triclinic Al3BeSiN5 (P1) was studied in r²SCAN, where its volume equals 9.6 Å³/atom. Within r2SCAN+U+rVV10, tetragonal Cr2CsCl4F3 (I4_1/amd) is found to have a density of 3.54 g/cm³ and an energy above competing phases of 132 meV/atom. Zr5Nb9C4 (P4mm) was studied in r²SCAN, where its formation energy equals -0.41 eV/atom. Within GGA-PBE, HfAuGa (P-6m2) is found to have a magnetic moment of 0.00 μB/atom. trigonal potassium hexafluorotantalate(V) (P312) was studied in r2SCAN0, where its calculated least direct gap equals 10.19 eV, its density equals 3.66 g/cm³ and its energy above competing phases equals 14 meV/atom. monoclinic symclosene (C2) was studied in r2SCAN+D4, where its formation energy equals -0.30 eV/atom. Within r²SCAN, orthorhombic GaFe2CrGe2 (Amm2) is found to have a density of 6.92 g/cm³, an energy above competing phases of 63 meV/atom, a cohesive energy of 3.91 eV/atom and a states at Fermi level of 0.38 per eV per atom. Within r2SCAN+rVV10, rhombohedral RbSbO3 (R-3) is found to have a volume of 16.3 Å³/atom. Within r2SCAN+U, monoclinic CrRb3O4 (P2_1) is found to have a formation energy of -1.96 eV/atom. monoclinic V4NaO5 (Cm) was studied in r2SCAN+U (remark: the magnetic order is undecided), where its largest atomic moment equals 2.19 μB, its magnetisation equals 0.02 T, its size of the spin polarisation at Fermi level equals 15 % and its lead of parallel spins over the best other order equals -189 meV per magnetic atom. tetragonal AgBa4AsTe2 (I4/mmm) was studied in r²SCAN, where its formation energy equals -1.44 eV/atom. orthorhombic Gd3SbO7 (Cmcm) was studied in r²SCAN, where its largest atomic moment equals 6.87 μB, its magnetisation equals 0.00 T and its lead of parallel spins over the best other order equals -3 meV per magnetic atom. Within GGA-PBE, hexagonal WTiB4 (P6/mmm) is found to have a density of 8.79 g/cm³, an energy above competing phases of 94 meV/atom, a cohesive energy of 7.05 eV/atom and a states at Fermi level of 0.34 per eV per atom. Within GGA-PBE, orthorhombic CrTbB4 (Cmmm) (remark: 4f moments left out) is found to have a largest atomic moment of 0.97 μB, a magnetisation of 0.00 T, a size of the spin polarisation at Fermi level of 0.0 % and a lead of parallel spins over the best other order of -47 meV per magnetic atom. tetragonal CdAu2La2 (P4/mbm) was studied in r²SCAN, where its bulk modulus equals 70 GPa. Within GGA-PBE, cubic barium difluoride (Fm-3m) is found to have a centre of the filled Ba p states of -8.06 eV and a height of the F p band's lower edge above the Ba p band's upper edge of 5.87 eV. tetragonal LuAgF4 (I4_1/amd) was studied in r2SCAN+rVV10, where its bulk modulus equals 104 GPa. TiRuO4 (I41md) was studied in r2SCAN+rVV10, where its magnetic moment equals 0.00 μB/atom. tetragonal Ga2ZnTi5 (I4/mcm) was studied in r²SCAN, where its largest atomic moment equals 0.79 μB, its magnetisation equals 0.00 T, its size of the spin polarisation at Fermi level equals 0.0 % and its lead of parallel spins over the best other order equals -5 meV per magnetic atom. hexagonal Ca2NaP (P6_3/mmc) was studied in r2SCAN+rVV10, where its volume equals 29.5 Å³/atom. cubic BePt (P2_13) was studied in GGA-PBE, where its formation energy equals -0.63 eV/atom. Within r²SCAN, orthorhombic CrMn2MgN4 (Pmn2_1) is found to have a magnetic moment of 0.00 μB/atom. Within r2SCAN+rVV10, orthorhombic caesium lead fluoride (Pnma) is found to have a magnetic moment of 0.00 μB/atom. trigonal TaIrBa2S6 (P-3m1) was studied in r2SCAN+rVV10, where its formation energy equals -1.57 eV/atom. tetragonal Ti4CaO9 (P4) was studied in r²SCAN, where its magnetic moment equals 0.00 μB/atom. Within r²SCAN, tetragonal SnLa2Se4 (I-42d) is found to have a volume of 27.1 Å³/atom. Within r2SCAN+rVV10, K2GaCl5 (C2/c) is found to have a calculated least direct gap of 4.46 eV. CsHgSbS3 (Cmc21) was studied in r2SCAN+rVV10, where its volume equals 29.1 Å³/atom. Within r²SCAN, tetragonal NiMn2Li3P3 (P4/nmm) is found to have a volume of 15.2 Å³/atom. hexagonal Be3Co2Gd (P6/mmm) was studied in r²SCAN, where its density equals 6.81 g/cm³, its cohesive energy equals 4.23 eV/atom and its states at Fermi level equals 0.66 per eV per atom. Within r²SCAN, SrEuRh4P4 (P4/mmm) is found to have a volume of 17.3 Å³/atom. hexagonal Sn2CoHf6 (P-62m) was studied in r²SCAN, where its density equals 12.28 g/cm³, its energy above competing phases equals -34 meV/atom, its cohesive energy equals 5.87 eV/atom and its states at Fermi level equals 0.64 per eV per atom.